Computed values

| Compound | Symmetry | Case | Functional | Remark | Result |
|---|---|---|---|---|---|
| AlRu | Pm-3m, #221 | [100] tensile test at a constant confining pressure of 8 GPa, other stresses relaxed, stress and strain measured from the hydrostatically compressed state | r2SCAN | - | volume strain εV in tension at ε = 1% 0.4 %; volume strain εV in tension at ε = 2.5% 0.9 %; volume strain εV in tension at ε = 5% 1.8 %; volume strain εV in tension at ε = 7.5% 2.8 %; volume strain εV in tension at ε = 10% 3.8 %; volume strain εV in tension at ε = 12.5% 4.8 % |
| InP | F-43m, #216 | pure shear stress on the (110) plane in the [1-10] direction | r2SCAN | - | change in volume when sheared to 21% strain -1.4 %; change in volume when sheared to 24.5% strain -2.0 %; change in volume when sheared to 28% strain -2.7 %; change in volume when sheared to 31.5% strain -3.5 %; change in volume when sheared to 35% strain -4.4 %; change in volume when sheared to 38.5% strain -5.6 % |
| Ir | Fm-3m | in tension along [110], other stresses relaxed | r2SCAN | past the first instability in r2SCAN | volume strain εV in tension at ε = 8.8% 4.1 %; volume strain εV in tension at ε = 10% 4.4 %; volume strain εV in tension at ε = 11.2% 4.7 %; volume strain εV in tension at ε = 12.5% 4.9 % |
| MoSi2 | I4/mmm | C11b structure, in tension along [001], other stresses relaxed | r2SCAN | - | volume strain εV in tension at ε = 1% 0.7 %; volume strain εV in tension at ε = 2.5% 1.6 %; volume strain εV in tension at ε = 5% 3.3 %; volume strain εV in tension at ε = 7.5% 5.0 % |
| NbN | Fm-3m | in shear on (001) along [110], other stresses relaxed | r2SCAN | in r2SCAN the structure is unstable, or nearly so, even before it's strained | change in volume when sheared to 38.5% strain 0.5 %; change in volume when sheared to 42% strain 0.9 %; change in volume when sheared to 43.7% strain 1.2 %; change in volume when sheared to 45.5% strain 1.4 % |
| Cu | Fm-3m | in shear on (111) along [-1-12], other stresses relaxed | r2SCAN | past the first instability in r2SCAN | change in volume when sheared to 14% strain 0.7 %; change in volume when sheared to 17.5% strain 1.2 %; change in volume when sheared to 21% strain 1.8 %; change in volume when sheared to 24.5% strain 2.5 %; change in volume when sheared to 28% strain 3.2 %; change in volume when sheared to 31.5% strain 4.0 % |
| Rh | Fm-3m, #225 | under negative hydrostatic pressure | r2SCAN | run without spin, though a magnetic state lies lower at the highest stress; past the first instability in r2SCAN | dilatation (V − V0)/V0 at mean linear strain εm = 10% 33.1 %; dilatation (V − V0)/V0 at mean linear strain εm = 12% 40.5 %; dilatation (V − V0)/V0 at mean linear strain εm = 14% 48.2 %; dilatation (V − V0)/V0 at mean linear strain εm = 16% 56.1 %; dilatation (V − V0)/V0 at mean linear strain εm = 18% 64.3 % |
| Si | Fd-3m, #227 | ordered alloy with germanium at a site fraction x = 1/8 on the silicon sublattice, cell formula Si7Ge, SG P-43m, charge 0, tensile axis [111], other σij = 0 | r2SCAN | - | volume strain εV in tension at ε = 15% 11.8 %; volume strain εV in tension at ε = 17.5% 13.9 %; volume strain εV in tension at ε = 18.8% 15.0 %; volume strain εV in tension at ε = 20% 16.0 %; volume strain εV in tension at ε = 21.2% 17.3 %; volume strain εV in tension at ε = 22.5% 18.5 % |